Calculated properties

We ran r2SCAN+rVV10 on PTaF8 (space group Cmmm) (at 1.5 GPa) and found that its calculated band gap is 2.55 eV. When TaAs (space group I4_1md) (-1.5% biaxial strain in the (001) plane) is calculated with HSE03, the calculated band gap is 0.00 eV. When KBr (space group F-43m) is calculated with r2SCAN0, the calculated band gap is 6.46 eV. As measured, KBr (phase not stated) has a band gap of 7.4 eV (from Wannier series limit, n=1 and 2 lines, optical exciton series). When GeBiSb3Te7 (space group P3m1) (+3% biaxial strain in the (0001) plane, other dimensions held) is calculated with GGA-PBE, the calculated band gap is 0.19 eV.